DFT results

| crystal | space group | case | method | remark | result |
|---|---|---|---|---|---|
| the reactant complex of the gas-phase abstraction ReF6 + SiH3 → ReF5 + SiH3F | - | triplet | PBE0-D3(BJ)//ωB97X-D3(BJ) | not checked against measurements; strong spin-orbit coupling is left out | enthalpy at 298 K relative to the separated reactants -7.2 kJ/mol |
| alpha-Al₂O₃ | - | P_O center, net spin 1 μB at charge +4 and 0 μB at charge +3 | DD-r²SCAN | it has rearranged away from the named sites; an unsure charge correction; such values missed their lab check | emission width at 0 K (electron capture at charge +4) 0.71 eV; emission width at 0 K (hole capture at charge +3) 0.72 eV |
| clean Cu(111) | - | reaction Ru(EtCp)2 → Ru(EtCp)* + EtCp* (Ru(EtCp)2 = bis(ethylcyclopentadienyl)ruthenium) at a full inhibitor layer of CF3COOH (bound by CF3COOH → C2O2F3* + ½ H2; 6.1 per nm²), less one molecule per cell,, 1.48 nm² cell | r²SCAN+rVV10 | not checked against measurements; a surface atom is drawn up, over an unknown barrier; from a constrained structure, not a true saddle; the inhibitors move aside, over an unknown barrier | transition-state energy (relative to the separated reactants) 3.57 eV; shift of the transition-state energy by the inhibitor (inhibited less uninhibited surface, each at its best site) 3.70 eV |
| pristine (010) facet of Pnma NiSi (smallest lattice constant b) | - | C atom (in C3H5O; bonded to 3 H and C) of reacted EtCOOH (split into C3H5O (on Ni and Si) and OH (on Si)), coverage 0.89 per nm² | r²SCAN ΔSCF on r²SCAN+rVV10 geometries | not checked against measurements; the thin slab distorts; the surface is metastable, as it has a lower form; other products may be lower | core-level C 1s binding-energy shift (relative to C bonded to 3 H and C in gaseous EtCOOH, after adding the adsorbate-free surface's work function) -1.86 eV; initial-state part of the C 1s shift (relative to C bonded to 3 H and C in gaseous EtCOOH, after adding the adsorbate-free surface's work function) 0.12 eV; final-state (screening) part of the C 1s shift (relative to C bonded to 3 H and C in gaseous EtCOOH, after adding the adsorbate-free surface's work function) -1.98 eV |
| the reaction NH* → H* + N* on Al/Co-terminated CoAl(110) | - | - | RPBE//rev-vdW-DF2 | - | activation barrier from the adsorbed reactant 1.42 eV |
| reactant complex of the gas-phase protolysis WOCl4 + (CH3)2NNH2 → WO(CH3N(CH3)NH)Cl3 + HCl | - | singlet | PW6B95-D3(BJ)//ωB97X-D3(BJ) | not checked against measurements | enthalpy at 298 K relative to the separated reactants -89.6 kJ/mol |
| chlorine-doped β-Ga₂O₃ (C2/m) at a doping level of 6.3×10²⁰ cm⁻³ (1.11% of the oxygen sites) | - | periodic array of neutral dopants, site beside 3 Ga (1 of them tetrahedral), at the undoped r2SCAN lattice, no spin-orbit coupling | LAK on r²SCAN geometries | not checked against measurements | shift of the valence band edge on doping (aligned at the host's cores) -0.006 eV; spectral weight kept by the valence band edge 98 %; share of the valence band edge on Cl 0.5 %; shift of the conduction band edge on doping (aligned at the host's cores) 0.001 eV; spectral weight kept by the conduction band edge 99 %; share of the conduction band edge on Cl 0.5 % |
| IrAl | Pm-3m | free-standing 0.98 nm diameter [110] nanowire, 24 atoms per repeat, as Al12Ir12, 300 K, current along the wire | r2SCAN meta-GGA | not checked against measurements | ballistic conductance 7.33 G₀; ballistic conductance per cross-sectional area 0.746 ×10¹⁵ S/m²; ratio to the bulk's ballistic conductance per area 2.44; ratio to the bulk's conductivity (at the same constant relaxation time) 1.67 |
| the reaction Rh(C2H4)2(acac)(g) + 5/2 H2(g) → Rh(s) + 2 C2H4(g) + 2 CO(g) + 3 CH4(g) | - | acac: acetylacetonate | RPBE//rev-vdW-DF2 | this method missed its lab check, putting depositions too far uphill | electronic reaction energy -0.98 eV; reaction free energy with each gas at 1 bar (200 °C) -3.73 eV; reaction free energy with each gas at 1 bar (300 °C) -4.30 eV; reaction free energy with each gas at 1 bar (400 °C) -4.86 eV |
| wurtzite GaN | P6₃mc, No. 186 | V_Ga-V_N, in its lowest form at each charge | HSE06 hybrid DFT | not checked against measurements | transition level above valence band (0/-1) 1.41 eV; pressure coefficient of the transition level's height above the valence band (0/-1) -62 meV/GPa; pressure coefficient of the transition level's depth below the conduction band (0/-1) 100 meV/GPa |
| rupture of the silicon–silicon bond in a SiH₂(SiH₃)-SiH₃ cluster representing silicon by HF together with acetic acid in aqueous medium | - | 3 further explicit waters, etchant at 1 mol/L, its parts already together, associative path | ωB97M-V/C-PCM//B3LYP-D4 | this method missed its lab check | Gibbs energy barrier at 25 °C (largest rise from the reactants or any minimum reached first) 113.1 kJ/mol; log10 of the Eyring rate per bond in s⁻¹ (25 °C, 1 mol/L of preassociated etchant) -7.0 |
| Ce-substituted ZrO₂ (monoclinic, P21/c) with a Ce cation fraction of 6.25% | - | clamped to the polar phase's (001) plane at -1% biaxial strain, in its own lowest orientation, one quasi-random Zr30Ce2O64 cell | r²SCAN+rVV10 | not checked against measurements | shortest edge of the pseudocubic cell 5.037 Å; middle edge of the pseudocubic cell 5.236 Å; longest edge of the pseudocubic cell 5.340 Å |
| bare W(110) | - | reaction CH3O3S* + H2O → MeSO3H + OH* at a full inhibitor layer of methanesulfonic acid (bound by MeSO3H → CH3SO3* + ½ H2; 6.1 per nm²), 1.48 nm² cell | r²SCAN+rVV10 | this method missed its lab check on layers' densities and losses | reaction energy (from the separated reactants to the adsorbed products) 0.38 eV; reaction energy (from the separated reactants to the separated products) 0.71 eV; desorption energy of the gaseous product 0.33 eV |
| h-BN | P6₃/mmc, No. 194 | V_B-V_N, at the measured lattice, charge -1, spin 1/2, about C2v symmetry, nucleus: B with 3 N at 1.43 to 1.45 Å, 3.78 Å from the atom with the most spin, mean of 2 alike | DD-PBE0 on HSE06 geometries | - | isotropic ¹¹B hyperfine coupling a 1.80 MHz; axial ¹¹B hyperfine coupling b (A∥ = a + 2b) 0.51 MHz; quadrupole coupling eQVzz/h of ¹¹B 3.71 MHz; net spin on the atom (in its Voronoi cell) 0.001 electrons |
| bare C54 TiSi₂(001) surface | - | bis(dimethylamino)dimethylsilane adsorbed, 1.57 nm² cell | transition-state theory on r²SCAN+rVV10 | not checked against measurements; the slab has a lower form | Arrhenius activation energy of molecular desorption (250 °C) 1.18 eV; log10 of the prefactor of molecular desorption in s⁻¹ (250 °C) 19.5; log10 of the rate constant of molecular desorption in s⁻¹ (150 °C) 5.5; log10 of the rate constant of molecular desorption in s⁻¹ (250 °C) 8.2; log10 of the rate constant of molecular desorption in s⁻¹ (350 °C) 10.0; log10 of the rate constant of molecular desorption in s⁻¹ (450 °C) 11.3 |
| wurtzite-type AlN with beryllium substituted on 16.7% and germanium on 16.7% of the cation sites | - | stress-free, one quasi-random Al32Be8Ge8N48 cell | r2SCAN meta-GGA | the same calculation in r2SCAN+rVV10 missed its lab check | electromechanical coupling kt² 3.4 % |